zinc-blende indium arsenide in #216, Fe substitutional on In, defect conc. 1E20/cm³, zero charge, 5 unpaired e⁻; HSE06 (partly with r2SCAN force constants) + T-matrix and Boltzmann transport (remark: the same calculation in r2SCAN missed its lab check; leaves out scattering by the defect's spin or reorientation); κL reduction at 300 K: 24 %; extra thermal resistivity at T = 300 K: 11 m K/kW
SF6 adsorbed on the clean NiSi(010) surface, indexed in the Pnma setting with b shortest, not dissociated, surface concentration 0.89E14 cm-2; r2SCAN+rVV10 (remark: the thin slab distorts; the surface is metastable, as it has a lower form; at best metastable, as a reacted form is lower in r2SCAN+rVV10); surface preparation energy (distortion to the adsorption geometry): 0.00 eV; adsorbate contribution to the deformation energy: 0.00 eV; interaction energy of the strained adsorbate and surface in the distortion/interaction analysis: -0.26 eV; nonlocal vdW term of the adsorption energy: -0.20 eV